{"compound": "CHCHCHCHCH* formation from adsorbed cyclopentadienyl on Rh(100)", "method": "harmonic transition-state theory on r²SCAN+rVV10//rev-vdW-DF2", "remark": "the same calculation in rev-vdW-DF2 missed its lab check on barriers", "log10 of the forward rate constant in s⁻¹ at 200 °C": 2.1, "log10 of the forward rate constant in s⁻¹ at 300 °C": 3.9, "log10 of the forward rate constant in s⁻¹ at 400 °C": 5.2, "log₁₀ of the backward rate constant k_b (s⁻¹) at 300 °C": 7.3}
{"compound": "aluminum-assisted abstraction MoOCl4* + Al* → MoOCl3* + AlCl* on Mo(110) precovered with 14.3 Al per nm²", "system": "lateral cell area: 1.12 nm²", "method": "harmonic transition-state theory on r²SCAN+rVV10//rev-vdW-DF2", "remark": "the same calculation in rev-vdW-DF2 missed its lab check on clean surfaces' barriers; it may split as it lands; only an estimate, as no saddle converged; may be too fast, as any rise to the separated fragments isn't counted", "log10 of the forward rate constant in s⁻¹ at 200 °C, per site at unit coverages": 2.3, "log10 of the forward rate constant in s⁻¹ at 300 °C, per site at unit coverages": 4.2, "log10 of the forward rate constant in s⁻¹ at 400 °C, per site at unit coverages": 5.6}
{"compound": "reaction N2H4* → 2 NH2* on Ir(111) precovered with 1.9 (EtCp) per nm²", "system": "lateral cell area: 1.61 nm²", "method": "harmonic transition-state theory on r²SCAN+rVV10//rev-vdW-DF2", "remark": "the same calculation in rev-vdW-DF2 missed its lab check on clean surfaces' barriers", "log10 of the forward rate constant in s⁻¹ at 200 °C": 8.1, "log10 of the forward rate constant in s⁻¹ at 300 °C": 8.8, "log10 of the forward rate constant in s⁻¹ at 400 °C": 9.3, "log10 of the backward rate constant in site⁻¹ s⁻¹ at 300 °C and unit coverages": -0.5}
{"compound": "Ru(acac)2(CO)2* ⟶ Ru(CH3C(O)CHC(CH2)O)(acac)(CO)2* + H* over Ru(10-15) at a precoverage of 5.9 Al nm⁻²", "system": "1.69 nm² cell, acac: acetylacetonate", "method": "harmonic transition-state theory on rev-vdW-DF2", "remark": "this method missed its lab check on clean surfaces' barriers; may be too fast, as any rise to the separated fragments isn't counted", "log10 of the forward rate constant in s⁻¹ at 200 °C": 7.3, "log10 of the forward rate constant in s⁻¹ at 300 °C": 8.2, "log10 of the forward rate constant in s⁻¹ at 400 °C": 8.8, "log10 of the reactive uptake coefficient per gas-surface collision at T = 300 °C": 0.0}